DFT results

bare InAs(110), etch step *InBr + Br2(g) → *InBr-Br + Br (on 1 As), where Br is shared with In (Br2 splitting its Br-Br bond; once the site has reacted with 1 Br2), 1.57 nm² cell by r2SCAN+rVV10 (remark: the saddle covers only a later part of the step) -> r(In-Br) at the TS, bond formed 3.38 Å, r‡(Br-Br), bond cleaved in the reaction 3.46 Å, lower bound on the magnitude of the transition-state imaginary frequency 35 1/cm